DFT-LDA run on indium gallium aluminum antimonide (In2GaAlSb4) (Pmm2), -1% uniaxial strain along [010] finished: strain energy Es = 0.702 meV atom⁻¹, uniaxial stress σ (positive in tension) = -0.715 GPa
DFT-LDA run on nickel cobalt sulfide (C2/m) (remark: doubtful: it includes the strain energy of another functional's geometry) finished: ΔEf = -0.59 eV atom⁻¹
PET-OMat-S (machine-learned potential) run on Cu2PI (R-3m) finished: B0 = 61 GPa
GGA-PBE run on Li2RhGa intermetallic (F-43m) (remark: without LO-TO splitting) finished: highest-frequency Γ mode without LO–TO splitting = 425 cm^-1
optB88-vdW run on titanium tungsten arsenide (TiWAs2) (Imm2), +0.5% biaxial strain in the (010) plane finished: lowest q = 0 optical phonon frequency ν_opt (minus sign if imaginary) = 130.9 cm^-1
rVV10 run on SnGeBi4Te8 (C2/m) finished: cell volume per atom = 34.7 A^3/atom
RPBE run on ordered CdS0.8Se0.2 (I-4m2) finished: calculated Eg (direct) = 1.016 eV
WC run on vanadium diselenide (Pa-3), at 3 GPa finished: total magnetic moment per atom = 0.92 Bohr magnetons per atom